{"compound": "triclinic PtPS4", "space_group": "P-1", "method": "r²SCAN+rVV10", "heat of formation [eV/atom]": -0.21}
{"compound": "cubic ZnTiF6", "space_group": "Fm-3m", "method": "r²SCAN", "G [GPa]": 37.2, "Young's modulus E [GPa]": 98.9, "Poisson coefficient": 0.33, "crystallographic density D_x [g cm⁻³]": 3.24, "incompressibility K [GPa]": 95.8, "universal anisotropic index": 2.5}
{"compound": "hexagonal Ho6MnTe2", "space_group": "P-62m", "method": "r²SCAN+rVV10", "density of states at the Fermi energy [per eV per atom]": 0.48}
{"compound": "orthorhombic MgMnVS4", "space_group": "Imm2", "method": "r²SCAN", "mean Bader basin volume V_Bader of Mg [Å³]": 6.4, "mean Bader basin volume V_Bader of Mn [Å³]": 10.2, "mean Bader basin volume V_Bader of V [Å³]": 9.8, "mean Bader basin volume V_Bader of S [Å³]": 27.0}
{"compound": "RbLi2Be2F7", "space_group": "P21/c", "method": "r²SCAN", "minimum beryllium–fluorine bond distance d_min [Å]": 1.53, "minimum lithium–fluorine bond distance d_min [Å]": 1.82, "minimum rubidium–fluorine bond distance d_min [Å]": 2.84}
{"compound": "monoclinic CaIn2Sn6", "space_group": "C2/m", "method": "r²SCAN", "width of the energy range where the principal components of Re ε differ in sign [eV]": 0.00, "mean imaginary dielectric constant ε₂ due to interband transitions at wavelengths of 800 to 2500 nm": 85}
{"compound": "cubic Hf3Pt3As4", "space_group": "I-43d", "method": "r²SCAN shifted to the HSE06 gap", "589 nm absorption coefficient due to k-conserving transitions [per μm]": 46, "theoretical maximum power conversion efficiency of a 0.5 μm thick solar cell from direct absorption [%]": 22.3}
{"compound": "Sr4TiMo3O12", "space_group": "P2/m", "method": "r²SCAN+U", "number of electrons in occupied 3d states per Ti atom": 2.0, "Ti 3d-band center vs. VBM (occupied states) [eV]": -4.54, "number of electrons in occupied 4d states per Mo atom": 3.8, "Mo 4d-band center vs. VBM (occupied states) [eV]": -4.13, "number of electrons in occupied 2p states per O atom": 5.1, "O 2p-band center vs. VBM (occupied states) [eV]": -3.94}
{"compound": "C11H9F3RuS", "space_group": "P-1", "method": "r²SCAN + SOC", "valence-band spin splitting [meV]": 0.00, "VB spin-splitting coefficient α [eV Å]": 0.00, "conduction-band spin splitting [meV]": 0.00, "conduction-band spin-splitting constant α [eV Å]": 0.00}
{"compound": "orthorhombic Mn4BiSb3", "space_group": "Pmm2", "method": "r²SCAN", "plasma energy [eV]": 4.44, "RMS Fermi velocity [×10⁵ m/s]": 6.34, "product of resistivity and mean free path [×10⁻¹⁶ Ω m²]": 17.4, "smallest intraband plasma frequency [eV]": 4.37, "largest principal plasma frequency [eV]": 4.48, "ρ_0λ along the best axis [×10⁻¹⁶ Ω m²]": 16.0}
{"compound": "tetragonal Cu5Al4", "space_group": "I4/mmm", "method": "r²SCAN", "remark": "metallic, and in good metals electrons carry most of the heat", "B/G ratio": 2.60, "longitudinal speed of sound [km/s]": 5.73, "S-wave velocity V_S [km/s]": 2.89, "average speed of sound [km/s]": 3.24, "Debye temperature [K]": 412, "minimum lattice thermal conductivity κ_min [W m⁻¹ K⁻¹]": 1.2}
{"compound": "monoclinic Cs3TlNp2Se6", "space_group": "C2/m", "method": "r²SCAN+rVV10", "valence-band hole effective mass at an angle of 2° to c [m_0]": 0.99, "hole effective mass along the b axis [m_0]": 1.0, "effective mass of holes at 2° to the bc-plane normal [m_0]": 28}
{"compound": "tetragonal Ca2CuNSe", "space_group": "P4/mmm", "method": "r²SCAN", "EFG V_zz (Ca) [×10²¹ V/m²]": -7.41, "EFG asymmetry parameter η at the Ca site": 0.12, "abs(C_Q) for Ca [MHz]": 7.31, "highest Ca NQR frequency [MHz]": 1.56, "EFG V_zz (Cu) [×10²¹ V/m²]": -11.0, "EFG asymmetry parameter η at the Cu site": 0.00}
{"compound": "cubic ZrCoRhGa", "space_group": "F-43m", "method": "r²SCAN", "minimum cobalt–gallium bond distance d_min [Å]": 2.68, "minimum zirconium–cobalt bond distance d_min [Å]": 2.68, "minimum zirconium–rhodium bond distance d_min [Å]": 2.68}
{"compound": "monoclinic RaMn(PO4)F2", "space_group": "P2_1/c", "method": "r²SCAN+U", "minimum phosphorus–oxygen bond distance d_min [Å]": 1.52, "minimum manganese–fluorine bond distance d_min [Å]": 1.86, "minimum manganese–oxygen bond distance d_min [Å]": 1.90, "minimum radium–fluorine bond distance d_min [Å]": 2.63}
{"compound": "monoclinic Au5In2Al", "space_group": "Cm", "method": "r²SCAN", "Au 5d partial density of states at the Fermi level per eV per Au atom": 0.085, "In 5s partial density of states at the Fermi level per eV per In atom": 0.11, "In 5p partial density of states at the Fermi level per eV per In atom": 0.36, "Al 3p partial density of states at the Fermi level per eV per Al atom": 0.37}
{"compound": "rhombohedral LaNiGa2", "space_group": "R-3m", "method": "r²SCAN", "La 5d partial density of states at the Fermi level per eV per La atom": 0.80, "La 4f partial density of states at the Fermi level per eV per La atom": 0.084, "Ni 3d partial density of states at the Fermi level per eV per Ni atom": 0.53, "Ga 4s partial density of states at the Fermi level per eV per Ga atom": 0.028, "Ga 4p partial density of states at the Fermi level per eV per Ga atom": 0.40}
{"compound": "FrK2Sc(PO4)2", "space_group": "P-3m1", "method": "r²SCAN", "computed energy band gap [eV]": 4.77}
{"compound": "monoclinic MnNbO4", "space_group": "C2/m", "method": "r²SCAN+U", "effective mass of electrons [m_0]": 1.20}
{"compound": "tetragonal Hf9InAl2", "space_group": "P4/mmm", "method": "r²SCAN", "mean Bader basin volume V_Bader of Hf [Å³]": 19.8, "mean Bader basin volume V_Bader of In [Å³]": 26.0, "mean Bader basin volume V_Bader of Al [Å³]": 21.5}
{"compound": "monoclinic Rb2Li2PbO4", "space_group": "C2/m", "method": "r²SCAN + SOC", "valence-band spin splitting [meV]": 0.00, "VB spin-splitting coefficient α [eV Å]": 0.00, "conduction-band spin splitting [meV]": 0.00, "conduction-band spin-splitting constant α [eV Å]": 0.00}
{"compound": "Eu5Sn3H", "space_group": "I4/mcm", "method": "r²SCAN", "minimum europium–hydrogen bond distance d_min [Å]": 2.46, "NN Sn–Sn separation [Å]": 2.94, "minimum europium–tin bond distance d_min [Å]": 3.33}
{"compound": "orthorhombic BaRh", "space_group": "Pnma", "method": "r²SCAN", "interband part of Im ε(ω) at a photon energy of 3 eV": 13, "interband part of Im ε(ω) at a photon energy of 5 eV": 4.3}
{"compound": "orthorhombic CsCaRhF6", "space_group": "Imma", "method": "r²SCAN", "EFG V_zz (Cs) [×10²¹ V/m²]": 1.28, "EFG asymmetry parameter η at the Cs site": 0.90, "abs(C_Q) for Cs [MHz]": 0.106, "highest Cs NQR frequency [MHz]": 0.021, "EFG V_zz (Ca) [×10²¹ V/m²]": 2.30, "EFG asymmetry parameter η at the Ca site": 0.92}